* Al₃P₂As (#12): DFT-HSE06 theoretical bandgap energy 1.05 eV
* RbTlO₂ (#166): optB88-vdW cell volume per atom 17.5 A^3/atom
* Si₂O₃ (#14): DFT-PBEsol ΔH_f -2.11 eV atom⁻¹
* beta-Bi₂Ti₄O₁₁, +2% (001) biaxial strain: DFT-PBEsol theoretical min. direct gap 2.417 eV
* FrRbTiCl6 (F-43m): r2SCAN+D3(BJ)-ATM (remark: without LO-TO splitting) maximum zone-center phonon frequency (no LO-TO splitting) 326 cm^-1
* CaAg₄Sb₂ (#166): DFT-HSE06 theoretical bandgap energy 0.00 eV
* Hf2SnGeO8 (Cmmm): PET-OMAD-S (machine-learned potential) bulk modulus B_0 211 GPa
* Heusler ScNi₂Sn (#225): DFT-HSE06 theoretical bandgap energy 0.00 eV
* Sc₄InAlN₆ (#38): DFT-PBEsol ΔH_f -1.48 eV atom⁻¹
* Ag5Pt (Pmmm): DFT-r2SCAN density ρ 12.08 g/cm^3, mean nearest-neighbour distance 2.837 angstrom, cell length a 2.861 angstrom, b 4.101 angstrom, length of lattice vector c 8.607 angstrom, mean distance between the platinum site and the 12 closest atoms 2.863 angstrom
* MgHfAu₂ (#225): optB88-vdW cell volume per atom 18.6 A^3/atom
* CdHg₄Se₅ (#119): PET-OMAD-S+D3(BJ) (machine-learned potential) cell volume per atom 27.8 A^3/atom
* AlIn₅N₆ (#146): PET-OMAD-S (machine-learned potential) C44 52.88 GPa, Voigt-Reuss-Hill Poisson ratio ν_VRH 0.311, Vickers hardness H_V from an empirical formula 9.113 GPa, longitudinal sound velocity v_l (polycrystalline) 5.812 km/s, transverse wave speed c_T in a polycrystalline solid 3.043 km/s, elastic-constant Debye temperature T_D 415.1 K
* Ga₂AlPAs₂ (#119), at 2 GPa: B3PW91 theoretical min. direct gap 2.625 eV
* W₃IrPt₂ (#123): PET-OMat-S (machine-learned potential) frequency of the lowest Γ-point optical mode (negative values denote imaginary frequencies) 69.82 cm^-1
* AlNbMo₄ (#164): PET-OMat-S (machine-learned potential) bulk modulus B_0 200 GPa